Calculated properties

We ran scalar-relativistic MP2 on an isolated pair of neutral Re and Tl atoms (lowest electronic state found, spin-unrestricted) (remark: unlike r2SCAN's) and found that its net number of unpaired electrons at 1.4 Å is 0.00.
When an isolated pair of neutral Hf and Tl atoms (lowest electronic state found, spin-unrestricted) is calculated with scalar-relativistic r2SCAN, the net number of unpaired electrons at 1.6 Å is 3 and the net number of unpaired electrons at 2.6 Å is 3.